Computed values

With DFT-HSE06, we obtain for α-V2Zn2O7 (on the lattice of Ni2V2O7) (remark: doubtful) an electron effective mass of 2.48 m0.

Calculations on GaInK2Te4 (I-4) (I-4 order with 33% unlike pairs) with DFT-r2SCAN yield a theoretical VBM–CBM gap of 1.7 eV.

Calculations on RuNiSrGe2 (I-4m2) (-0.8% biaxial strain in the (100) plane) with SCAN yield a density of states within about 0.2 eV of the Fermi energy of 0.323 states/eV per atom.

Calculations on Al4P3As (R3m) with PET-OMat-S+D3(BJ) (machine-learned potential) yield a ΔEf of -0.5 eV atom⁻¹.